formula	space group	system	method	remark	result
hexagonal WC	P-6m2	solute In atoms, rich limits set by the pure elements or spontaneous vacancies, ignoring other compounds	RPBE on r²SCAN geometries	the same calculation in r2SCAN missed its lab check; this route is in doubt	equilibrium activation energy of diffusion by C vacancies, from its most stable site (W-rich) 9.07 eV; equilibrium activation energy of diffusion by C vacancies, from its most stable site (C-rich) 10.28 eV
glassy TiSi2O6	-	one Kr atom, at one cell's bottleneck, in a ring of 2 Ti, 4 Si and 6 O atoms, centred 2.2 Å from the nearest atom of the undisturbed glass, closest contact Kr to O 2.73 Å, at the transition state	r²SCAN+rVV10	a learned potential made the glass; bonds of the glass change	harmonic wavenumber of the guest with the glass held still (highest mode) 190 cm-1; harmonic wavenumber of the guest with the glass held still (2nd highest mode) 160 cm-1
α-quartz SiO2	P3_221	Zr replacing Si paired with B replacing Si, charge 0, spin 1/2, about C1 symmetry, nucleus: Si with 4 O at 1.60 to 1.64 Å, 3.01 Å from the atom with the most spin	DD-PBE0 on HSE06 geometries	the isotropic part lacks core polarization	isotropic ²⁹Si hyperfine coupling a 13.9 MHz; axial ²⁹Si hyperfine coupling b (A∥ = a + 2b) -0.48 MHz
decomposition of SiH4* to SiH3* + H* over silicon-terminated tetragonal MoSi2(112) with preadsorbed fluorine (9.7 atoms/nm²)	-	1.24 nm² cell	harmonic transition-state theory on optB88-vdW//rev-vdW-DF2	the same calculation in rev-vdW-DF2 missed its lab check on clean surfaces' barriers; the surface itself rearranges; the barrier may be too high, as the path starts above the reactants' lowest state; the layer rearranges into a higher form than its reference, and a lower one may exist; may include a further rebuilding of the surface	log10 of the forward rate constant in s⁻¹ (200 °C) 0.8; log10 of the forward rate constant in s⁻¹ (300 °C) 2.8; log10 of the forward rate constant in s⁻¹ (400 °C) 4.1; log10 of the backward rate constant in s⁻¹ (300 °C, per site at unit coverages) 6.2
K atom dissolved interstitially in amorphous Sc2O3	-	charge +1, Fermi level at mid-gap, mean over cells' lowest sites	PBEsol on r²SCAN geometries	not checked against measurements; a learned potential made the glass	solution energy (against bulk K) -0.91 eV; solution energy (against a free K atom) -1.84 eV
the gas-phase protolysis Ir(hfac)(CO)2 + HCOOH → Ir(HCOO)(CO)2 + Hhfac	-	Hhfac: hexafluoroacetylacetone (enol), hfac: hexafluoroacetylacetonate	ωB97M-V on a saddle from the learned potential OrbMol-v2	not checked against measurements; DFT didn't confirm this saddle	transition-state electronic energy relative to the separated reactants (singlet path) 15.6 kJ/mol
the reaction Ru(CO)4* → Ru(CO)3* + CO* on Ru/Si-terminated CsCl-type RuSi(110) precovered with 10.3 H per nm²	-	0.97 nm² cell	harmonic transition-state theory on r²SCAN+rVV10//rev-vdW-DF2	the same calculation in rev-vdW-DF2 missed its lab check on clean surfaces' barriers; the layer rearranges into a higher form than its reference, and a lower one may exist; only an estimate, as no saddle converged; may be too fast, as any rise to the separated fragments isn't counted	log10 of the reaction probability per collision from the gas (300 °C, if the layer doesn't block it) 0.0
CH3CH2OH on ruthenium(0001) with a Me-amd precoverage of 3.1 per nm²	-	1.59 nm² cell, Me-amd: N,N'-dimethylacetamidinate	RPBE//rev-vdW-DF2	the same calculation in rev-vdW-DF2 missed its lab check on clean surfaces; the clean surface's cell may differ in width; it binds differently on the clean surface	change in adsorption energy from the clean surface (positive if weaker) 0.81 eV
cubic Au	Fm-3m	solute Ir atoms	optB86b-vdW on r²SCAN geometries	the same calculation in r2SCAN missed its lab check on differences between solutes	equilibrium activation energy of diffusion by vacancies, from its most stable site 2.14 eV
a-InGaZnO (In:Ga:Zn = 2:1:3)	-	O atom (bonded to 2 In and 2 Zn; 2.84 Å from the defect) at interstitial H (charge +1; as a hydroxyl; nearest metals In at 2.5 Å, Zn at 2.6 Å, In at 2.6 Å, Zn at 2.7 Å and Zn at 2.8 Å)	HSE06 on r²SCAN geometries	such values missed their lab check; a learned potential made the glass	quadrupole coupling C_Q of ¹⁷O -3.49 MHz
an O vacancy near the interface of amorphous Hf0.5Zr0.5O2 on amorphous SiO2	-	5.4 Å into the amorphous SiO2 from interface 1, total charge 0, reaction: Si-Si + H2 → Si-H + H-Si	RPBE + transition-state theory with a kT/h prefactor	one path at one site in one model; the products have a lower arrangement; not checked against measurements	log10 of the zero-point-corrected reverse rate per second (at 125 °C) -10.2; log10 of the zero-point-corrected reverse rate per second (at 400 °C) -0.5
the aqueous oxidation of the Si-H bond of SiH3-H by H2O2 with HCl	-	3 further explicit waters, etchant at 1 mol/L, its parts already together, one-step oxidation	ωB97M-V/C-PCM//B3LYP-D4	this method missed its lab check; the change with temperature is unreliable; another saddle is lower in this method	log10 of the Eyring rate per bond in s⁻¹ (80 °C, 1 mol/L of preassociated etchant) -10.7
near-interface Si dangling bond backed by three Si, SiO2 on Si(001)	-	0.7 Å into the Si from interface 2, total charge +1, reaction: Si-H → bare Si + H on a nearby anion	DFT-r2SCAN	one path at one site in one model; only H's modes are counted; the same calculation in HSE06 missed its lab check	zero-point correction to the forward barrier (with hydrogen) -0.079 eV; zero-point correction to the forward barrier (with deuterium) -0.056 eV; zero-point correction to the reverse barrier (with hydrogen) -0.186 eV; zero-point correction to the reverse barrier (with deuterium) -0.131 eV; zero-point correction to the reaction energy (with hydrogen) 0.107 eV; zero-point correction to the reaction energy (with deuterium) 0.075 eV
Si vacancy near the interface in a HfO2/SiO2/Si0.75Ge0.25(001) stack, Si0.75Ge0.25 strained to Si	-	7.3 Å into the Si0.75Ge0.25 from interface 4, the lower (001) face of Si0.75Ge0.25 against SiO2, at a site bonded to 1 Ge + 3 Si	HISS	one site in one model; a nearby site is lower; a lower state of another sort isn't counted; includes a wider rearrangement of the stack; the carrier is trapped on other atoms nearby; not converged with the cell's size; the same calculation in HSE06 missed its lab check	effective correlation energy U (charge 0) 0.51 eV
interstitial O at the Σ9 (221)[1-10] symmetric tilt grain boundary in diamond-cubic Si	-	most stable site, charge 0, one solute atom per 1.33 nm²	DFT-r2SCAN	-	shortest O-Si distance from the solute 1.64 Å; Voronoi volume of the O solute 20.0 Å³
shorted MFM stack of RhAl(110)/o-ZrO2(001) (Pca21)/RhAl(110)	-	8 cation planes thick, CsCl-type RhAl strained to fit the film, abrupt single-domain model, polarization counted from cubic fluorite, polarized from bottom to top, with one O moved from the film's outermost layer into the electrode at the bottom interface, one per 80 Å², neutral cell, planes counted from the interface that the polarization points away from	r²SCAN+rVV10	not checked against measurements; the moved atom left the layer that it was put in	density of states at the Fermi level in cation plane 1 0.041 per eV per cation; density of states at the Fermi level in cation plane 2 0.0020 per eV per cation; density of states at the Fermi level in cation plane 3 0.00016 per eV per cation; density of states at the Fermi level in cation plane 4 1.5e-05 per eV per cation; density of states at the Fermi level in cation plane 5 2.9e-05 per eV per cation; density of states at the Fermi level in cation plane 6 0.00038 per eV per cation
α-quartz GeO2	P3_121	Hf replacing Ge, net spin 1 μB at charge +1 and 0 μB at charge 0	DD-r²SCAN	such values missed their lab check	emission width at 0 K (electron capture at charge +1) 0.60 eV
solution-phase reaction H2O2 + AlCl2(PH2)(H2O) → H2O + AlCl2(OPH2)(H2O) (solvent: water)	-	undissociated molecules at 1 mol/L in pure water, no explicit solvent	ωB97M-V/SMD//B3LYP-D4	checked against only a few measurements	Gibbs energy of reaction at 25 °C -407.2 kJ/mol; electronic energy of reaction -421.2 kJ/mol
ZrSSe-on-PtSe2 bilayer, with the ZrSSe layer ordered Se-Zr-S upward, going from AbC AcB to AbC BaC stacking by sliding	-	sites lettered from the bottom, anions in capitals, strained to a common lattice	r²SCAN+rVV10	not checked against measurements	interlayer binding energy (in AbC BaC stacking) 18.67 meV/Å²; sliding barrier (out of AbC BaC stacking) 25.21 meV per unit cell; sliding barrier per area (out of AbC BaC stacking) 2.117 meV/Å²; sliding barrier (out of AbC AcB stacking) 8.86 meV per unit cell; peak interlayer shear stress (out of AbC BaC stacking) 428 MPa
bare 4H-SiC(11-20)	-	Si atom (bonded to 3 C and Cl) of intact adsorbed SiMe3Cl, coverage 0.93 per nm²	r²SCAN ΔSCF on r²SCAN+rVV10 geometries	not checked against measurements; at best metastable, as a reacted form is lower	initial-state part of the Si 2p3/2 shift (relative to Si bonded to 3 C and Cl in gaseous SiMe3Cl) 1.63 eV
h-BN-like Al0.75Sc0.25N with 6.25% Si and 2.08% compensating vacancies on the cation sublattice, constrained to be planar	-	clamped to the wurtzite phase's (0001) plane at -3% biaxial strain, one quasi-random Al32Sc12Si3N48 cell	r²SCAN+rVV10	not checked against measurements	energy relative to the wurtzite film 493.1 meV per formula unit
amorphous Ga-Zn mixed oxide with a molar Ga-to-Zn ratio of 1:2	-	O atom (bonded to 2 Ga and 2 Zn; to 2 Ga and 1 Zn without the defect; 3.93 Å from the defect) at interstitial H (charge -1; as a hydroxyl; nearest metals Ga at 2.4 Å, Zn at 2.5 Å, Zn at 2.5 Å, Zn at 2.7 Å and Zn at 2.7 Å)	DFT-r2SCAN	not checked against measurements; a learned potential made the glass; metals trap two of the electrons, and in HSE06 such forms are almost never as stable as charge +1; includes a lasting rearrangement of the glass; without the cell's charged background, about 0.2 eV higher per unit of positive charge; with the core hole its sign may differ	initial-state O 1s binding-energy shift (relative to its element's mean in the defect-free film) 0.76 eV; initial-state O 1s binding-energy shift (relative to the same atom without the defect) 0.28 eV
zinc-blende ZnS(110) with mixed molecular and dissociated H2S, one per top Zn, one third as SH and H	-	F atom (in F5W; bonded to W; F-W 1.88 Å) of the adsorbed product of the step S-H* + WF6 → S-WF5* + HF, coverage 0.82 per nm²	r²SCAN+rVV10	the surface is metastable, as it has a lower form; the product may have lower forms	height above the adsorbate-free surface's top heavy atom 3.2 Å
clean (11-20) surface of AlN	-	neutral Zn atom on Al's site, 1.07 nm² cell	RPBE//r²SCAN+rVV10	r2SCAN+rVV10 missed its lab check	segregation energy from the fifth atomic layer to the top atomic layer (negative if favourable) -1.02 eV; segregation energy from the fifth atomic layer to the second atomic layer (negative if favourable) -0.09 eV; segregation energy from the fifth atomic layer to the third atomic layer (negative if favourable) -0.11 eV; segregation energy from the fifth atomic layer to the fourth atomic layer (negative if favourable) 0.08 eV
substitutional Ti on the Hf site in the Ti3AlC(001)/m-HfO2(001)/Ti3AlC(001) metal–insulator–metal stack	-	8.4 Å from the electrode's outer plane at interface 2, in the monoclinic HfO2, at a site bonded to 7 O, 7.5×10¹³ per cm²	DFT-HSE06	one site in one model; includes a false magnetism of the electrode	charge state at the electrode's Fermi level -1 e; number of Bader electrons that the electrode gains from the defect -0.21; length of the Ti atom's shortest bond, to O 2.010 Å; Bader charge of the Ti atom 2.10 e
non-crystalline Ga2O3	-	O atom (bonded to 3 Ga; 3.78 Å from the defect) at an O vacancy holding one H (charge -1; as H on metal; the missing O was bonded to 3 Ga; nearest metals Ga at 1.5 Å, Ga at 1.7 Å, Ga at 2.0 Å, Ga at 3.1 Å and Ga at 3.3 Å)	HSE06 on r²SCAN geometries	such values missed their lab check; a learned potential made the glass; metals trap two of the electrons	quadrupole coupling C_Q of ¹⁷O 6.94 MHz
O_i defect in amorphous In-Ga-Zn oxide, cation ratio In:Ga:Zn = 3:1:2	-	mean over sites	HISS	a learned potential made the glass; not checked against measurements; it may sooner change its charge at some sites; a lower hop is often missed; the sites that gave a value needn't be typical	lowest single-hop barrier (charge -2, the spare oxide ion moves on) 0.64 eV
a-Al2O3 with W(110) top and bottom electrodes	-	W atom (bonded to 14 W at 2.73 to 3.22 Å; 4.4 Å into the electrode from the electrode's outer plane) in a stack	PBEsol ΔSCF on r²SCAN geometries	atoms' shifts narrowly missed their lab check; one small model of the interface; the stack has a lower, rebuilt form	core-level W 4f7/2 binding energy (from the Fermi level, calibrated to one measured line) 31.14 eV; core-level W 4f binding-energy shift (relative to the mean line inside the electrode) 0.00 eV; initial-state part of the W 4f shift (relative to the mean line inside the electrode) 0.00 eV; final-state (screening) part of the W 4f shift (relative to the mean line inside the electrode) 0.00 eV
gaseous SO3	-	name: sulfur trioxide	binary-encounter-Bethe (BEB) theory on G0W0 levels//ωB97X-D3(BJ)	this method missed its lab check	peak total electron-impact ionization cross section 6.53 Å²
hexagonal Al3Ir	P6_3/mmc	isolated 0.77 nm thick (0001) slab, 6 atomic layers, both faces Al-terminated and cut 1.32 Å above the next Al/Ir layer, 300 K, current along [11-20]	PBEsol + non-self-consistent spin-orbit coupling on rescaled r²SCAN geometries	not checked against measurements; run without spin, though it may be magnetic	ballistic conductance per width (Fermi level shifted by -0.2 eV) 3.71 G₀/nm; ballistic conductance per width (Fermi level shifted by -0.1 eV) 4.65 G₀/nm; ballistic conductance per width (Fermi level shifted by +0.1 eV) 7.19 G₀/nm; ballistic conductance per width (Fermi level shifted by +0.2 eV) 6.53 G₀/nm
gaseous PtOCl2	-	name: dichlorooxoplatinum	binary-encounter-Bethe (BEB) theory on G0W0 levels//ωB97X-D3(BJ)	not checked against measurements; a ground state's spin is unsure	total electron-impact ionization cross section at 100 eV 13.4 Å²; total electron-impact ionization cross section at 200 eV 10.8 Å²; total electron-impact ionization cross section at 500 eV 6.47 Å²; total electron-impact ionization cross section at 1000 eV 3.95 Å²
Sn diffusion along the coincidence interface of Cu(111) with O-terminated α-quartz SiO2(0001)	-	matched at 4:1 surface cells, rotated by 0°, SiO2 strained by 2.8% and 2.8%	DFT-r2SCAN	this method missed its lab check; an idealized interface	migration barrier of the pair of substitutional Sn and a vacancy on Cu sites (along [-101]) 1.52 eV; migration barrier of the pair of substitutional Sn and a vacancy on Cu sites (along [1-21]) 1.52 eV; migration barrier of the Sn interstitial or interstitialcy (along [-101]) 1.32 eV; migration barrier of the Sn interstitial or interstitialcy (along [1-21]) 1.32 eV